Computed values

[HSE06 hybrid DFT] In6PSb5 (space group C222, #21), external pressure of 1 GPa: calculated min. direct gap = 0.464 eV
[HISS+SOC] Ga3AlAs3Sb (space group R3m, #160): calculated min. direct gap = 0.710 eV